Computed values

At the r²SCAN level, Cl at the (11-21)[1-100] symmetric tilt grain boundary in hcp Ru (substituting for Ru 3.2 Å from the boundary plane, one solute atom per 0.84 nm²) (remark: this method missed its lab check) shows an energy change on moving the solute from a substitutional site in bulk Ru to the segregation site of -0.16 eV.
At the PBEsol level, tantalum segregated at the Ru(0001)∥TiN(001) coincidence interface (one solute atom per 1.01 nm², with TiN strained 3.1% and -0.2% to fit a 16:11 surface-cell match at 4.3° rotation) (remark: not checked against measurements; an idealized interface, with no sites tried inside the TiN) shows a minimum segregation energy over all sites, relative to a substitutional site in bulk Ru (negative if bound) of -0.74 eV.
At the r²SCAN level, Cu at the coincidence interface of Ru(0001) with bcc Ta(110) (one solute atom per 0.76 nm², matched at 6:5 surface cells, rotated by 19.5°, Ta strained by 0.2% and -1.8%) (remark: not checked against measurements; an idealized interface, with no sites tried inside the Ta) shows a minimum segregation energy over all sites, relative to a substitutional site in bulk Ru (negative if bound) of -0.51 eV.
At the r²SCAN level, Cu at the Ru(0001)/β-Si3N4(0001) coincidence interface (substituting for Ru 1.1 Å from the interface plane, one solute atom per 1.58 nm², matched at 25:3 surface cells, rotated by 30°, Si3N4 strained by 2.6% and 2.6%) (remark: not checked against measurements; an idealized interface, with no sites tried inside the Si3N4) shows an energy change on moving the solute from a substitutional site in bulk Ru to the segregation site of -0.47 eV.